{"compound": "Mg₃GeSi₄N₈", "space_group": "C2, No. 5", "system": "neutral silicon vacancy (V_Si) (site 1 of 3), 32-atom host supercell, chemical potentials taken from the elemental phases", "method": "WC", "remark": "doubtful: it includes the strain energy of another functional's geometry", "energy of formation [eV]": 5.22}
{"compound": "Ti3Cu4In", "space_group": "P4/mmm", "system": "neutral In vacancy, 32-atom cell, from the pure elements", "method": "r²SCAN", "energy of formation [eV]": 2.34}
{"compound": "UAsS", "space_group": "I4/mmm", "system": "neutral As vacancy, 30-atom cell, from the pure elements", "method": "SOGGA", "remark": "doubtful: it includes the strain energy of another functional's geometry", "energy of formation [eV]": 0.96}
{"compound": "Mg₂NiCu₃", "space_group": "R-3m, No. 166", "system": "neutral magnesium vacancy (V_Mg), 24-atom host supercell, chemical potentials taken from the elemental phases", "method": "HSE", "remark": "doubtful: it includes the strain energy of another functional's geometry", "energy of formation [eV]": 1.69}
{"compound": "SrLaAuGe", "space_group": "F-43m, No. 216", "system": "neutral lanthanum vacancy (V_La), 32-atom host supercell, chemical potentials taken from the elemental phases", "method": "optPBE-vdW", "remark": "doubtful: it includes the strain energy of another functional's geometry", "energy of formation [eV]": 2.73}
{"compound": "MgHgZn₄S₆", "space_group": "P3m1, No. 156", "system": "neutral magnesium on the zinc site (Mg_Zn) (site 1 of 4), 36-atom host supercell, chemical potentials taken from the elemental phases", "method": "PBEsol+D3(BJ)", "remark": "doubtful: it includes the strain energy of another functional's geometry", "energy of formation [eV]": -1.53}
{"compound": "ordered Cd₀.₈₇₅Hg₀.₁₂₅Se", "space_group": "P3m1, No. 156", "system": "neutral selenium vacancy (V_Se) (site 1 of 8), 48-atom host supercell, chemical potentials taken from the elemental phases", "method": "PET-OMat-S (machine-learned potential)", "energy of formation [eV]": 2.79}
{"compound": "In₃Al₃As₄Sb₂", "space_group": "Cm, No. 8", "system": "neutral antimony self-interstitial (Sbᵢ), 36-atom host supercell, chemical potentials taken from the elemental phases", "method": "r²SCAN", "remark": "doubtful", "energy of formation [eV]": 3.41}
{"compound": "TaNiTe₂", "space_group": "Pmna, No. 53", "system": "neutral tantalum self-interstitial (Taᵢ), 32-atom host supercell, chemical potentials taken from the elemental phases", "method": "r2SCAN+rVV10", "energy of formation [eV]": 2.27}
{"compound": "ordered NbGa₁.₅Al₁.₅", "space_group": "P-4m2, No. 115", "system": "neutral gallium vacancy (V_Ga) (site 3 of 3), 32-atom host supercell, chemical potentials taken from the elemental phases", "method": "BEEF-vdW", "energy of formation [eV]": 2.17}
{"compound": "ordered Ge₀.₂Si₀.₈O₂", "space_group": "F222, No. 22", "system": "neutral oxygen vacancy (V_O) (site 1 of 3), 30-atom host supercell, chemical potentials taken from the elemental phases", "method": "MACE-MPA-0 (machine-learned potential)", "energy of formation [eV]": 5.12}
{"compound": "Ti2Pd2InSb", "space_group": "Fdd2", "system": "neutral Ti vacancy, 24-atom cell, from the pure elements", "method": "r²SCAN", "energy of formation [eV]": 2.89}